Simulation summary

BEEF-vdW predicts that TaCo4Cu (F-43m) (+4.5% biaxial strain in the (001) plane) has a magnetic moment of 0.60 μ_B/atom.
PBEsol+SOC gives Cs2MnF6 (P-3m1) a magnetic moment of 0.33 μ_B/atom.
WC gives CoPd2 (I4/mmm) a magnetic moment of 0.88 μ_B/atom.
DFT (PBEsol) predicts that MgMnIrPt (F-43m) (remark: not the ground state) has a magnetic moment of 1.02 μ_B/atom.
r²SCAN+SOC predicts that MnAl (Pm-3m) has a magnetic moment of 1.60 μ_B/atom.
AM05 gives Mn3CuPtNi7 (Pmmm) a magnetic moment of 1.11 μ_B/atom.
vdW-DF2 gives MgMn3Se2Te2 (P3m1) a magnetic moment of 1.87 μ_B/atom.
DFT (PBEsol) gives TaTi2Se6 (C2/m) (on the lattice of TaSn2Se6) a magnetic moment of 0.07 μ_B/atom.
PBEsol+SOC predicts that FeCo3 (P4/mmm) (remark: not the ground state) has a magnetic moment of 0.93 μ_B/atom.
SCAN gives CuRh2O4 (Fd-3m) a magnetic moment of 0.15 μ_B/atom.
DFT (PBEsol) gives MnFe6Al5 (Cmmm) (-2% biaxial strain in the (001) plane) a magnetic moment of 0.36 μ_B/atom.
HISS gives NpO2F2 (R-3m) a magnetic moment of 0.20 μ_B/atom.
HSE06 hybrid DFT predicts that HfFe4Pd (F-43m) has a magnetic moment of 1.73 μ_B/atom.
PBE+U gives Ba4FeRe2O12 (C2/m) a magnetic moment of 0.21 μ_B/atom.
r2SCAN meta-GGA predicts that L12 TiCo3 (+1.6% strain applied along the [111] axis) (remark: doubtful) has a magnetic moment of 0.70 μ_B/atom.
HSE06 hybrid DFT predicts that MnCuCo4Sn2 (P4/mmm) (ε_biax = +1.5% in the (001) plane) (remark: doubtful: it relaxed to a cell whose proportions differ from the given one's by over 8%) has a magnetic moment of 1.37 μ_B/atom.